At the TASK level, an O vacancy–H complex near the amorphous Al2O3/bixbyite In2O3(001) interface (2.4 Å deep in bixbyite-phase In2O3, relative to interface 1) (remark: one site in one model; shallow levels aren't counted; the passivant doesn't stay bonded at the defect; its depth differs with its charge) shows a stable charge with the Fermi level at the VBM of bixbyite In2O3 of 3 e and a stable charge with the Fermi level at the CBM of bixbyite In2O3 of 1 e.